Calculated properties

SCAN+rVV10 predicts that rhombohedral tetraaluminium tricarbide (+1.5% isotropic strain within the (11-20) plane) has a theoretical bandgap energy of 1.5 eV. As measured, unstrained Al4C3 (R-3m) has a band gap of 3.0 eV (approximate value).